Simulation summary

NiAlGe (F-43m) by DFT-r2SCAN → pressure coefficient of the highest zone-center phonon frequency 4.21 cm⁻¹ per GPa, −∂ln ω/∂ln V of the highest-frequency phonon at Γ 1.95, pressure slope dν/dP of the highest-wavenumber Raman band 4.21 cm⁻¹ per GPa, min. mode Gruneisen parameter at Γ (wavenumbers over 50 cm⁻¹) 1.95, B (hydrostatic compression) 136 GPa, maximum zone-center phonon frequency without the nonanalytic correction 294 cm^-1
rhombohedral Sn<sub>2</sub>Ge<sub>3</sub>Te<sub>5</sub> (R3m, rhombohedral), temperature: 600, bands: hse06, carriers: electrons, doping: 19 by AMSET without the carriers' screening of phonons (r2SCAN's bands fitted to HSE06's, with spin-orbit coupling) → Fröhlich scattering fraction for electrons in the impurity-free crystal at 600 K 77 %, inverse electron lifetime due to polar phonons in the impurity-free crystal at 600 K 35.7 per ps, AMSET n-type conductivity at 600 K for n = 10¹⁹ cm⁻³ 274 S/cm, thermoelectric power from AMSET for 10¹⁹ electrons/cm³ at 600 K -321 uV/K
NaMgScWN4 (Pc) by DFT-r2SCAN → computed smallest direct band-gap energy E<sub>g</sub>,dir 3.36 eV
trigonal Li<sub>2</sub>Ti<sub>4</sub>O<sub>9</sub> (P-3c1, trigonal) by DFT-HSE06 → computed energy band gap 4.21 eV
trigonal SrMgZnP<sub>2</sub> (P3m1, trigonal) by r2SCAN+rVV10 → E<sub>f</sub> -0.99 eV per atom
triclinic TlGaSi<sub>7</sub>Te<sub>12</sub> (P1, triclinic) by DFT-HSE06 → cell volume per atom 46.4 Å³/atom
Ca4YScN4 (P3m1) by DFT-r2SCAN → density 3.07 g/cm^3, energy above the convex hull of competing phases 60 meV atom⁻¹, atomisation energy per atom 4.87 eV per atom, electronic DOS g(E<sub>F</sub>) 0.14 per eV per atom
orthorhombic NiBaO2 (Cmcm), temperature: 600, bands: hse06, carriers: holes, doping: 19 by strained cells' levels (r2SCAN, without spin-orbit coupling) → valence-band deformation potential 3.5 eV
orthorhombic SbTeI (Pnma, orthorhombic), (001) surface plane by r2SCAN+D4 → surface energy 0.23 J/m²
cubic HgCd<sub>3</sub>Se<sub>4</sub> (P-43m, cubic), temperature: 300 by Boltzmann equation in PBEsol (remark: without scattering by electrons) → directionally averaged lattice thermal conductivity κ<sub>l</sub> at 300 K from the phonon BTE with PBEsol force constants 2.05 W/mK, lattice thermal conductivity along the least conductive direction at 300 K (BTE, PBEsol) 2.05 W/mK, ratio of κ<sub>ph</sub> in the most conductive direction to that in the least conductive (300 K, Boltzmann equation, PBEsol) 1.00
LuVWO6 (Pna21) by r2SCAN+U → shear modulus μ 94 GPa, tensile modulus 241 GPa
rhombohedral Cu<sub>2</sub>In<sub>3</sub>Sn (R3m, rhombohedral) by DFT-r2SCAN → rms Fermi velocity 11.82 10⁵ m/s, Drude plasma frequency for E ∥ a 7.56 eV, ω<sub>p</sub>,b 7.56 eV, ħω_p,c 7.60 eV
hexagonal PaB<sub>12</sub> (P6<sub>3</sub>/mmc, hexagonal), (11-22) surface plane by DFT-r2SCAN → work function Φ 4.73 eV
rhombohedral AgBiSe<sub>2</sub> (R-3m, rhombohedral) by DFT-HSE06 → E<sub>f</sub> -0.31 eV per atom [experimental value: AgBiSe2 (P-3m1): formation enthalpy -94.1 kJ/mol (298 K, EMF)]
orthorhombic Cs<sub>4</sub>SCl<sub>2</sub> (Cmmm, orthorhombic) by r2SCAN+rVV10 → E<sub>f</sub> -1.78 eV per atom
rhombohedral GaAlGe<sub>2</sub>Si<sub>4</sub>Te<sub>2</sub> (R3m, rhombohedral) by r2SCANh → computed energy band gap 1.36 eV